Ca2Pt3Cu (R-3m, no. 166), neutral Ca vacancy (VCa), calculated in a cell of 24 atoms by PBEsol => average DOS within approximately ±0.4 eV of the Fermi level 0.489 states/eV per atom
CaZn2Ga3 (P6/mmm, no. 191) by HSE03 => average DOS within approximately ±0.4 eV of the Fermi level 0.307 states/eV per atom
Ca2Mg6Y (P6/mmm, no. 191), neutral Ca-on-Mg antisite defect (CaMg), calculated in a cell of 27 atoms by rVV10 => average DOS within approximately ±0.4 eV of the Fermi level 0.873 states/eV per atom
Ti4MoAl3 (Cm), Si substituting for Al (next to 4 Al, 2 Mo and 6 Ti), 1 in 15 by r2SCAN+SOC => average DOS within approximately ±0.4 eV of the Fermi level 0.770 states/eV per atom